ZnAs2Br2 (R-3m, No. 166) | Meep, on r2SCAN with the gap of HSE06 | WGP extinction ratio at 193 nm: 29.2 dB | wire-grid transmittance T at λ = 193 nm: 27 %
TiSi2N4 (P6_3/mmc, No. 194) | Meep, on r2SCAN with the gap of HSE06 | WGP extinction ratio at 193 nm: 35.6 dB | wire-grid transmittance T at λ = 193 nm: 17 %
Mg2Ni4Cr3Mo3O24 (Amm2, No. 38), gap: HSE06, wavelength: 193, period: 100, width: 30, height: 150 | Meep, on r2SCAN with the gap of HSE06 | WGP extinction ratio at 193 nm: 34.5 dB | wire-grid transmittance T at λ = 193 nm: 29 %
La4SbO3SeF (P2, No. 3), gap: HSE06, wavelength: 193, period: 100, width: 30, height: 150 | Meep, on r2SCAN with the gap of HSE06 | WGP extinction ratio at 193 nm: 28.6 dB | wire-grid transmittance T at λ = 193 nm: 28 %
AuCl (P42/ncm) | Meep, on r2SCAN with the gap of HSE06 | WGP extinction ratio at 193 nm: 26.8 dB | wire-grid transmittance T at λ = 193 nm: 28 %
wolframite-type GaNbO4, gap: HSE06, wavelength: 193, period: 100, width: 30, height: 150 | an index that was given by hand (remark: with an index that was given by hand) | WGP extinction ratio at 193 nm: 53.8 dB | wire-grid transmittance T at λ = 193 nm: 27 % | film refractive index at 193 nm: 2.22 | film extinction coefficient at 193 nm: 1.19
MnSnN2 (Pna21) | Meep, on r2SCAN with the gap of HSE06 | WGP extinction ratio at 193 nm: 36.5 dB | wire-grid transmittance T at λ = 193 nm: 24 %
NaCa3Gd4Ti3Ta4NbO28 (P1) | Meep, on r2SCAN with the gap of HSE06 | WGP extinction ratio at 193 nm: 36.3 dB | wire-grid transmittance T at λ = 193 nm: 24 %
Ba4CaTiNb2O12 (R-3m, No. 166), gap: G0W0, wavelength: 193, period: 100, width: 30, height: 150 | Meep, on r2SCAN with the gap of G0W0@r2SCAN | WGP extinction ratio at 193 nm: 35.4 dB | wire-grid transmittance T at λ = 193 nm: 23 %
Na2AgPS4 (P2_1, No. 4) | Meep, on r2SCAN with the gap of HSE06 | WGP extinction ratio at 193 nm: 43.8 dB | wire-grid transmittance T at λ = 193 nm: 28 %
orthorhombic ZnSnN2 (Pna2_1, No. 33), gap: G0W0, wavelength: 193, period: 100, width: 30, height: 150 | Meep, on r2SCAN+rVV10 with the gap of G0W0@r2SCAN | WGP extinction ratio at 193 nm: 35.6 dB | wire-grid transmittance T at λ = 193 nm: 26 %
Ni2MnS3 (P6_3/mmc, No. 194) | Meep, on r2SCAN with the gap of HSE06 | WGP extinction ratio at 193 nm: 37.9 dB | wire-grid transmittance T at λ = 193 nm: 27 %
MgHfTe2Br2 (P-3m1, No. 164), gap: HSE06, wavelength: 193, period: 100, width: 30, height: 150 | Meep, on r2SCAN+D4 | WGP extinction ratio at 193 nm: 34.0 dB | wire-grid transmittance T at λ = 193 nm: 30 %
CaYZn4 (Immm, No. 71) | Meep, on r2SCAN | WGP extinction ratio at 193 nm: 11.0 dB | wire-grid transmittance T at λ = 193 nm: 25 %
Ni3P (I-4, No. 82) | Meep, on r2SCAN | WGP extinction ratio at 193 nm: 27.5 dB | wire-grid transmittance T at λ = 193 nm: 28 %
Cd3Se4 (P-42_1m, No. 113), gap: HSE06, wavelength: 193, period: 100, width: 30, height: 150 | Meep, on r2SCAN+D4 with the gap of HSE06 | WGP extinction ratio at 193 nm: 27.5 dB | wire-grid transmittance T at λ = 193 nm: 28 %